[DFT (r2SCAN)] Sc2Ru (space group I4/mmm): volumetric mass density = 5.33 g/cm^3, energy relative to competing phases = -15 meV per atom, cohesive energy per atom = 5.29 eV atom⁻¹, electronic DOS g(EF) = 0.12 per eV per atom
[r²SCAN+U] BaCu4KNaO8 (space group P21/m, No. 11): volumetric mass density = 4.27 g/cm^3, energy relative to competing phases = 17 meV per atom
[DFT (r2SCAN)] Hf4O10Te (space group P21, No. 4): volumetric mass density = 8.99 g/cm^3, energy relative to competing phases = 73 meV per atom, cohesive energy per atom = 6.93 eV atom⁻¹
[r²SCAN+rVV10] AlAsGe2O8 (space group Immm, No. 71): volumetric mass density = 5.72 g/cm^3, cohesive energy per atom = 5.21 eV atom⁻¹